Calculated properties

According to rev-vdW-DF2//r2SCAN+rVV10, the reaction RuO4 → RuO3* + O* at a full inhibitor layer of HCOOH (bound by HCOOH → CHO2* + ½ H2; 7.6 per nm²) on clean Ru(0001) (simulation cell cross-section 1.57 nm²) (remark: not checked against measurements; other bonds change too; the top may be a constrained point on the way into the layer) has a TS energy relative to separated reactants of 0.20 eV and a shift of the transition-state energy by the inhibitor, inhibited less uninhibited surface, each at its best site of 4.74 eV.
At the r2SCAN+rVV10 level, the reaction Hf(NMe2)4 → Hf(NMe2)3* + NMe2* (Hf(NMe2)4 = tetrakis(dimethylamido)hafnium) on a-HfO2 (6.7 OH/nm²) (simulation cell cross-section 1.19 nm²) (remark: this method missed its lab check on barriers; one patch of a glass that a learned potential made) shows a TS energy relative to separated reactants of -2.21 eV.
At the rev-vdW-DF2//r2SCAN+rVV10 level, the reaction [C4H12NSi]* + Ru(C6H6)(chd) → [C4H12NSi]Ru(C6H6)* + chd (Ru(C6H6)(chd) = (benzene)(1,3-cyclohexadiene)ruthenium) at a full inhibitor layer of bis(dimethylamino)dimethylsilane (bound by SiMe2(NMe2)2 + H* → SiC4H12N* + C2H7N; 2.1 per nm²), less one molecule per cell, on a-SiO2 (4.1 OH/nm²) (simulation cell cross-section 1.45 nm²) (remark: not checked against measurements; a spectator ligand has slipped on or left its metal; an unconfirmed saddle; one patch of a glass that a learned potential made; the reference layer relaxed to a lower form; the slab has a lower form) shows a TS energy relative to separated reactants of 1.95 eV and an energy barrier with respect to the adsorbed state of 2.66 eV.
At the r2SCAN+rVV10 level, the reaction Mo(cht)(CO)3 → C10H7MoO3* + H* (by C-H scission; Mo(cht)(CO)3 = tricarbonyl(cycloheptatriene)molybdenum) at a full inhibitor layer of acetylacetone (enol) (bound by Hacac → C5H7O2* + ½ H2; 2.7 per nm²), less one molecule per cell, on bare W(110) (1.48 nm² cell) (remark: not checked against measurements) shows a TS energy relative to separated reactants of -3.64 eV, an energy barrier with respect to the adsorbed state of 0.51 eV, a shift of the transition-state energy by the inhibitor, inhibited less uninhibited surface, each at its best site of 2.47 eV and an adsorbed-product state energy with respect to the isolated reactants of -4.38 eV.
According to r2SCAN+rVV10, the reaction HfCl4 → HfCl3* + Cl* at a full inhibitor layer of CF3COOH (bound by CF3COOH → C2O2F3* + ½ H2; 6.1 per nm²), less one molecule per cell, on bare Cu(111) (1.48 nm² cell) (remark: not checked against measurements; the inhibitors move aside, over an unknown barrier; the top may be a constrained point on the way into the layer) has a TS energy relative to separated reactants of -0.40 eV and a shift of the transition-state energy by the inhibitor, inhibited less uninhibited surface, each at its best site of 0.71 eV.
According to HSE06-D3(BJ)//r2SCAN+rVV10, the reaction [C5HF6O2]* + MoO2Cl2 → Cl* + [C5HF6O2]MoO2Cl at a full inhibitor layer of hexafluoroacetylacetone (enol) (bound by Hhfac + OH* → C5HO2F6* + H2O; 2.7 per nm²), less one molecule per cell, on a-Al2O3 (7.2 OH/nm²) (simulation cell cross-section 1.11 nm²) (remark: not checked against measurements; from a constrained structure, not a true saddle; one patch of a glass that a learned potential made; the constraint may raise the top; the products lie above the transition state; the slab has a lower form) has a TS energy relative to separated reactants of 0.74 eV.
At the rev-vdW-DF2//r2SCAN+rVV10 level, the reaction N-H* + Ir(acac)3 → N-Ir(acac)2* + Hacac (first ligand exchange) on β-Si3N4(0001) with 6.0 NH2 and 6.0 NH per nm² (1.50 nm² cell) (remark: r2SCAN+rVV10 missed its lab check on barriers; a structure isn't fully relaxed) shows a transition state energy with respect to the isolated reactants of 1.05 eV.
At the optB88-vdW//r2SCAN+rVV10 level, the reaction [C4H7O]* + Ru(EtCp)2 → EtCp* + [C4H7O]Ru(EtCp)* (Ru(EtCp)2 = bis(ethylcyclopentadienyl)ruthenium) at a full inhibitor layer of butanal (bound by butanal → C4H7O* + ½ H2; 5.6 per nm²) on bare TiN(100) (1.78 nm² cell) (remark: not checked against measurements; a structure isn't fully relaxed; from a constrained structure, not a true saddle) shows a TS energy relative to separated reactants of 6.81 eV and an energy barrier with respect to the adsorbed state of 7.87 eV.
At the r2SCAN+rVV10 level, the reaction HfCpCl3 → C5H4Cl3Hf* + H* (by C-H scission; HfCpCl3 = trichloro(cyclopentadienyl)hafnium) on clean Mo(110) (simulation cell cross-section 1.12 nm²) (remark: this method missed its lab check on barriers; a lower path may exist; other bonds change too) shows a TS energy relative to separated reactants of -2.80 eV.